Simulation summary

Crystal; Space group; Functional; Result
As₂In₅N₃; C2, monoclinic; PET-OMat-S (machine-learned potential); "Hill shear modulus 35.94 GPa; Hill Young's modulus E_H 93.93 GPa; ν_H 0.307; hardness (Vickers, empirical estimate) 5.427 GPa; longitudinal wave speed c_L in a polycrystal 4.557 km s⁻¹; isotropic aggregate V_S 2.406 km s⁻¹"
Ge₄Hf₃Ru₄; Immm, orthorhombic; PET-OMat-S (machine-learned potential); "Hill shear modulus 58.72 GPa; Hill Young's modulus E_H 158.8 GPa; ν_H 0.352; longitudinal wave speed c_L in a polycrystal 4.787 km s⁻¹; isotropic aggregate V_S 2.288 km s⁻¹; Debye temperature derived from elastic moduli 300.6 K"